Calculated properties

At the HSE06 level, MnSiGe (Fmm2) (remark: doubtful: it includes the strain energy of another functional's geometry) shows an energy of mixing from MnSi2 and MnGe2 in the I4/mmm structure of 90.52 meV/atom.
According to MS0, orthorhombic Mn<sub>2</sub>Si<sub>3</sub>Ge (Amm2) (remark: doubtful: it includes the strain energy of another functional's geometry) has an energy of mixing from MnSi2 and MnGe2 in the I4/mmm structure of 25.91 meV/atom.